Calculated properties

crystal & space group & case & method & remark & result \\
\hline
α-quartz SiO$_{2}$ & - & $\mathrm{Sn_{Si}}$–$\mathrm{S_{O}}$ pair, lowest formation energy configuration for each q & r²SCAN & the supercell may bias an open shell's anisotropy; not checked against measurements & biaxial strain coefficient of the formation energy ((001) plane, tensile strain positive) in charge state -1, Fermi energy at the valence-band maximum -201 meV/%; lowest slope of formation energy vs. tensile strain among defect orientations, uniaxial stress along [100], charge -1, Fermi level at the valence band maximum -116 meV/%; maximum strain derivative of the defect formation energy over orientations, uniaxial tension along [100], charge state -1, Fermi level at the VBM -34 meV/% \\
O vacancy in amorphous In-Ga-Sn-Zn oxide (In:Ga:Sn:Zn = 2:1:1:2) & - & averaged over sites, Fermi level at E$_{C}$, chemical potential from ½O$_{2}$ & HSE06 (relaxed in HSE06) & a learned potential made the glass; not checked against measurements & E^f (q = +2) 2.81 eV \\
hexagonal La$_{2}$O$_{3}$ & P$\bar{3}$m1, #164 & point defect $\mathrm{Co_{La}}$, charge +1, spin 5/2, about C3v symmetry, nucleus: O with 1 Co at 1.84 Å and 3 La at 2.40 Å, 1.84 Å from the atom with the most spin & r²SCAN on HSE06 geometries & - & ¹⁷O quadrupole coupling constant -3.13 MHz; ∫(ρ↑ − ρ↓) dV over the atom's Voronoi cell 0.344 electrons \\
H-terminated Si(100)-(2×1) (one H per dimer atom) & - & band of the wag of CH2 bonded to C and N (mixed with the umbrella of CH3 bonded to C; 3 modes per cell) at the reacting site after the step Si-H* + Hf(NEtMe)4 → Si-Hf(NEtMe)3* + HNEtMe, in-plane cell area of 1.2 nm² & rev-vdW-DF2 & not checked against measurements; the product may have lower forms & surface-normal component of the infrared intensity per cell 4.2 km/mol \\
V_O with 2 added F near the a-Al$_{2}$O$_{3}$/a-SiO$_{2}$ interface & - & d$_{int}$ = 1.2 Å (in a-Al$_{2}$O$_{3}$, from interface #1) & r²SCAN & one site in one model; a nearby site is lower; a lower state of another sort isn't counted; includes a wider rearrangement of the stack; a lower structure may be missing; not checked against measurements & binding energy relative to 2 separated F interstitials 5.1 Å deep in amorphous Al$_{2}$O$_{3}$ (positive for binding), with the Fermi level at the a-Al$_{2}$O$_{3}$ VBM 3.00 eV \\
FE KNbO$_{3}$ (tetragonal, P4mm, (001) orientation) between the Ni-terminated faces of two NiAl(001) electrodes shorted together & - & 16 cation planes thick, ending in NbO2 below and KO above, CsCl-type NiAl strained to fit the film, abrupt single-domain model, polarized toward the top interface, reached by spontaneous reversal from the opposite polarity & r²SCAN+rVV10 & not checked against measurements & relative change in out-of-plane lattice spacing from bulk to film center at the same in-plane lattice -0.2 %; avg. out-of-plane polar cation–anion offset (bulk) 0.14 angstrom \\
m-ZrO$_{2}$ & - & $\mathrm{N_{O}}$–$\mathrm{C_{O}}$ pair, charge +3, on the O site with 3 Zr at 2.05 to 2.16 Å, atom: N with 1 C at 1.18 Å and 3 Zr at 2.37 to 2.80 Å, part of the defect & PBEsol ΔSCF on r²SCAN geometries & such values missed their lab check & N 1s core-level binding energy shift relative to substitutional N on the O site in charge state -1 4.29 eV \\
amorphous In-Ga-Zn oxide (In:Ga:Zn = 1:4:1) & - & O atom (bonded to 1 In and 2 Ga at 1.81 to 2.38 Å), defect-free, quenched sample 8 & r²SCAN & such values missed their lab check; a learned potential made the glass & ¹⁷O quadrupolar coupling constant C_Q 4.26 MHz; EFG asymmetry parameter η 0.86 \\
hydroxylated anatase TiO2(001), with 4.7 terminal OH per nm² & - & C atom (in C7H20NSi, which has no bond to the surface; bonded to 3 H and C; 4.3 Å above the adsorbate-free surface's top heavy atom) of reacted SiMe3(NEt2) (turned into C7H20NSi (with H from the slab, with no bond to the surface)), coverage 0.78 per nm² & r²SCAN ΔSCF on r²SCAN+rVV10 geometries & not checked against measurements; the real surface's full reconstruction is left out; other products may be lower & core-level C 1s binding-energy shift (relative to C bonded to 3 H and C in gaseous SiMe3(NEt2)) 1.47 eV; initial-state part of the C 1s shift (relative to C bonded to 3 H and C in gaseous SiMe3(NEt2)) 2.17 eV; final-state (screening) part of the C 1s shift (relative to C bonded to 3 H and C in gaseous SiMe3(NEt2)) -0.70 eV \\
O vacancy with added N near the amorphous HfO$_{2}$/amorphous SiO$_{2}$ interface & - & d$_{int}$ = 0.8 Å (in a-SiO$_{2}$, from interface #1) & r²SCAN & one site in one model; shallow levels aren't counted & equilibrium charge state for E$_{F}$ = E$_{VBM}$ of a-HfO$_{2}$ 0.00 e; stable charge state at the CBM of amorphous HfO$_{2}$ -1 e \\
the aqueous cleavage of the Si-C bond of Si(OSiH3)2(OH)-CH3 (a cluster model of a low-k organosilicate) by F⁻ with NH4⁺ & - & 3 further explicit waters, etchant at 1 mol/L, its parts already together, an alternative to the lowest path found, associative path & LC-ωPBE-D3(BJ)/SMD//B3LYP-D4 & this method missed its lab check & maximum Gibbs energy rise from the reactants or any minimum to a later transition state at 25 °C 185.2 kJ/mol \\
bare AlAs(110) & - & neutral Te atom on As's site, A = 1.36 nm² per surface cell & r²SCAN+rVV10 & - & Te Bader charge, top atomic layer -1.41 e; net atomic charge of Te from Bader analysis, second layer -1.51 e; net atomic charge of Te from Bader analysis, third layer -1.50 e; net Bader charge on the Te atom, fourth atomic layer -1.49 e; Bader charge of Te in the sixth atomic layer -1.50 e \\
AbA BcB-stacked Janus bilayer MoSSe (S-Mo-Se/Se-Mo-S) & - & with +2% biaxial strain applied, stacking notation starts at the bottom, capitals mark anions & HSE06-D3(BJ) on r²SCAN+rVV10 geometries & not checked against measurements & electrostatic potential step Δφ across the slab (vacuum above minus below) -41.3 mV \\
wurtzite AlN & P63mc & Ge on Al's site next to Zr on Al's site, charge +1, spin 1/2, about Cs symmetry, nucleus: Ge with 4 N at 1.85 to 1.89 Å, part of the defect, 3.35 Å from the atom with the most spin & PBEsol on HSE06 geometries & this charge is never the stable one; the isotropic part lacks core polarization & ⁷³Ge isotropic HF parameter a -71.7 MHz; uniaxial part (A∥ − A$_{iso}$)/2 of the Ge-73 hyperfine tensor -0.99 MHz \\
ordered Hf$_{0.5}$Zr$_{0.5}$O$_{2}$ & Pc, #7 & $\mathrm{H_{i}}$–$\mathrm{Al_{Zr}}$ pair, net magnetization 0 μB (q = 0), 1 μB (q = -1) & HISS & one charge is never the lowest (negative U); from an extrapolated curve; such values missed their lab check & E(q = -1, R$_{eq}$ of q = 0) − E(q = -1, R$_{eq}$ of q = -1) 0.98 eV; Huang–Rhys factor on the q = -1 potential energy surface, starting from the q = 0 structure 21 \\
a-In–Ga–Zn–O with cation ratio In:Ga:Zn = 1:3:2 & - & In atom (bonded to 6 O at 2.07 to 2.32 Å), undefected host, quenched structure no. 8 & r²SCAN & such values missed their lab check, which had only other elements; a learned potential made the glass & ¹¹⁵In quadrupolar coupling constant C_Q -195 MHz; EFG asymmetry parameter η 0.78 \\
amorphous oxide of Ga and Zn in the atomic ratio 1:2 & - & Zn atom (bonded to 4 O; 3.78 Å from the defect) at an O vacancy (charge 0; the missing O was bonded to 2 Ga and 2 Zn; nearest metals Ga at 1.5 Å, Zn at 1.5 Å, Ga at 1.9 Å, Zn at 2.9 Å and Ga at 3.5 Å) & r²SCAN & not checked against measurements; a learned potential made the glass; with the core hole its sign may differ & Zn 1s binding energy shift without final-state effects, relative to the Zn average in the defect-free film -0.34 eV; initial-state ΔBE(Zn 1s) vs. the same atom without the defect -0.03 eV \\
amorphous Ga-Zn oxide (Ga:Zn = 2:1) & - & O atom (bonded to 3 Ga at 1.87 to 1.92 Å) (the higher in coupling of 2 such), defect-free, quenched sample 7 & HSE06 on r²SCAN geometries & such values missed their lab check; a learned potential made the glass & ¹⁷O quadrupolar coupling constant C_Q 6.15 MHz \\
zinc-blende GaAs & F-43m & Si on As's site next to a vacancy of As, charge -1, spin 1/2, about C1 symmetry & HSE06 & this charge is never the stable one & summed spin population Σρ(As) 0.33 electrons; summed spin population Σρ(Ga) 0.67 electrons; summed spin population Σρ(Si) 0.00 electrons \\
an O vacancy with added S near the interface of amorphous SiO2 on amorphous InGaZnO4 & - & 0.3 Å into the amorphous SiO2 from interface 1 & r²SCAN & one site in one model; not checked against measurements & binding energy of S relative to a free S atom (positive if bound), charge state +1 before and after binding 3.18 eV; binding energy of S relative to a free S atom (positive if bound), charge state 0 before and after binding 4.37 eV \\
gaseous V(OH)4 & - & name: tetrahydroxovanadium & G0W0@ωB97X-D3(BJ)//ωB97X-D3(BJ) & not checked against measurements & binding energy of the occupied level numbered 1 from the HOMO, degenerate sets counted once 9.0 eV; binding energy of the occupied level numbered 2 from the HOMO, degenerate sets counted once 11.3 eV; binding energy of the occupied level numbered 3 from the HOMO, degenerate sets counted once 12.1 eV; binding energy of the occupied level numbered 4 from the HOMO, degenerate sets counted once 12.5 eV; binding energy of the occupied level numbered 5 from the HOMO, degenerate sets counted once 12.7 eV; binding energy of the occupied level numbered 6 from the HOMO, degenerate sets counted once 13.1 eV \\
SiH$_{2}$Cl on the Si-terminated IrSi(011) surface (axes b < a < c) with a precoverage of 19.1 Ir per nm² & - & in-plane cell area 1.57 nm² & rev-vdW-DF2 & an adsorbed state may be short-lived & Bader charge on the adsorbate (net) 0.50 e; change in work function due to adsorption -0.02 eV; top harmonic vibrational frequency of the adsorbed species 2140 1/cm \\
bare Si0.5Ge0.5(100), with buckled dimers (p(2×2)) & - & surface Ge atom (bonded to 2 Ge, and to O of the adsorbate; 0.1 Å above the adsorbate-free surface's top heavy atom) beside reacted H2O2 (split into OH (on Ge and Si) and OH (on Si)), coverage 0.82 per nm² & PBEsol ΔSCF on r²SCAN+rVV10 geometries & one random arrangement of the alloy; a 3p hole stands in for the 3d one; other products may be lower & binding energy E$_{b}$ of the germanium 3d5/2 level with respect to the vacuum level of the surface without adsorbates (calibrated to one measured line) 34.53 eV; XPS chemical shift of Ge 3d5/2 from the substrate component 0.60 eV \\
amorphous oxide of In and Zn in the atomic ratio 5:1 & - & In atom (bonded to 6 O at 2.11 to 2.45 Å), undefected host, quenched structure no. 4 & HSE06 on r²SCAN geometries & such values missed their lab check, which had only other elements; a learned potential made the glass & ¹¹⁵In quadrupolar coupling constant C_Q 160 MHz \\
Cl-doped amorphous In-Ga-O (one Cl_O, In:Ga = 1:1) & - & averaged across sites & DD-PBE0 + transition-state theory with r²SCAN prefactors & a learned potential made the glass; not checked against measurements; a lower hop is often missed; one hop doesn't show how mobile it is & decimal logarithm of the per-second rate for Cl hopping to another site over the lowest barrier, charge +1, at 100 °C -14.0; decimal logarithm of the per-second rate for Cl hopping to another site over the lowest barrier, charge +1, at 250 °C -6.3; decimal logarithm of the per-second rate for Cl hopping to another site over the lowest barrier, charge +1, at 400 °C -2.1 \\
alpha-quartz GeO2 & P3121 & Mg on Ge's site, net spin 1 μB at charge +1 and 0 μB at charge 0 & HISS & it has rearranged away from the named sites; the same atoms are lower as another defect & mass-weighted displacement ΔQ between charge states +1 and 0 2.86 amu^½ Å; ΔR$_{max}$ between charge states +1 and 0 0.29 angstrom \\
N$_{2}$H$_{4}$ on Ir(111) with 2.9 preadsorbed PF$_{3}$ per nm² & - & in-plane cell area 1.03 nm² & r²SCAN+rVV10//rev-vdW-DF2 & the same calculation in rev-vdW-DF2 missed its lab check on clean surfaces & E$_{ad}$ (negative = bound) -2.00 eV; ΔE$_{ads}$ relative to the clean surface (positive = weaker adsorption) 0.00 eV \\
the reaction CH3CH2OH* → CH3CHOH* + H* on Mo(110) precovered with 10.7 O per nm² & - & 1.12 nm² cell & r²SCAN+rVV10//rev-vdW-DF2 & the same calculation in rev-vdW-DF2 missed its lab check on clean surfaces' barriers; the layer rearranges into a lower form than its reference; the layer has a lower arrangement that the search missed & reverse barrier referenced to the products adsorbed separately 1.20 eV \\
H$_{3}$PO$_{4}$-aided B-O hydrolysis step in the aqueous etching of borosilicate glass (cluster model BF$_{2}$-OSi(OH)$_{3}$) & - & associative pathway, 3 additional explicit waters, etchant concentration 1 mol/L & ωB97M-V/SMD//B3LYP-D4 & this method missed its lab check; a deeper minimum may come first, from which it would be higher & gas-phase electronic contribution to ΔG‡ at 25 °C 4.4 kJ/mol; continuum solvation contribution to the Gibbs energy of activation at 25 °C 46.8 kJ/mol; ZPE correction to the activation free energy at 25 °C -3.6 kJ/mol; thermal enthalpy correction to ΔG‡ (excluding ZPE) at 25 °C 1.5 kJ/mol; entropic contribution (−TΔS‡) to the Gibbs free energy of activation at 25 °C -4.8 kJ/mol \\
Si$_{3}$H$_{8}$* → SiH$_{3}$SiH$_{2}$* + SiH$_{3}$* on CH$_{2}$CHCH$_{2}$-precovered (1.7 nm⁻²) Ni/Si-terminated NiSi(111) & - & in-plane cell area 1.16 nm² & RPBE//rev-vdW-DF2 & getting through the layer probably has a higher barrier; the saddle is mainly another motion than the bond's breaking; the reactant is unbound in this method, so this means little & barrier height from the adsorbed reactant to the transition state 0.71 eV \\
otherwise adsorbate-free InN(10$\bar{1}$0) surface & - & reaction NH3(g) + H* → NH2* + H2(g) (exchange with a surface group; the molecule's H atom bonds to the surface group's H atom, and the rest of the molecule stays on the surface) at a surface In atom, A = 1.61 nm² per surface cell & r²SCAN+rVV10 & not checked against measurements & E$_{ads}$ before reaction (negative = bound) -1.54 eV; reaction energy after desorption of the gaseous product, relative to the separated reactants -0.33 eV; ΔE$_{rxn}$ from the separated reactants to the adsorbed products, prior to desorption -0.47 eV; desorption energy of the volatile product 0.14 eV \\
clean TiN(100) surface & - & ordered monolayer of the carboxylic acid C12H25NO2 (R-COOH → RCOO* + ½ H2, R = 11-aminoundecyl), areal density 3.74 nm⁻², 1-molecule supercell & r²SCAN+rVV10 on rev-vdW-DF2 geometries & not checked against measurements & SAM formation energy per molecule vs the unfunctionalized surface and gas-phase precursor (negative if exothermic) -3.51 eV; substrate work function before coating 2.80 eV \\